Calculated properties

compound, case, functional, remark, "Arrhenius activation energy at 250 °C, relative to the adsorbed state [eV]", decadic logarithm of the rate coefficient in s⁻¹ for reaction out of the adsorbed state at 250 °C, log10 of the reverse rate constant in s⁻¹ at 250 °C, "lg(rf / s⁻¹) per site, reverse reaction excluded, T = 250 °C"
OH-terminated amorphous SiO2 (4.1 OH nm⁻²), "reaction ethanedithiol → C2H5S2* + H* (by S-H scission, opening one of the surface's Si-O bonds; ethanedithiol = 1,2-ethanedithiol), 1.45 nm² cell, gas at 10 Pa", transition-state theory on HSE06-D3(BJ)//r²SCAN+rVV10, r2SCAN+rVV10 missed its lab check on sticking probabilities; one patch of a glass that a learned potential made; the slab has a lower form, 1.40, -1.9, 3.4, -5.3